According to HSE06 ΔSCF on r2SCAN+rVV10 geometries, an F atom (in F5W; bonded to W, and to Hf of the surface; F-W 1.98 Å, F-surface Hf 2.17 Å) of the adsorbed product of the step WF6 → WF5* + F* on bare m-HfO₂(1̄11) surface (areal coverage of 0.76 per square nanometer) (remark: its lab check passed, but had no case like this; the product may have lower forms) has a F 1s BE (vs. E_vac of the adsorbate-free surface, one-point calibration to experiment) of 691.09 eV.